EuGe2-type calcium disilicide(112̄2) | DFT (r2SCAN) | surface energy: 0.8 J/m^2
intermetallic TiMnFe₄(011̄2) [#164] | DFT (r2SCAN) | surface energy: 2.2 J/m^2
intermetallic SrAg₉Al₂(101) [#141] | DFT (r2SCAN) | surface energy: 0.9 J/m^2
intermetallic ZrFe₆Sn₆(101̄0) [#191] | DFT (r2SCAN) | surface energy: 1.2 J/m^2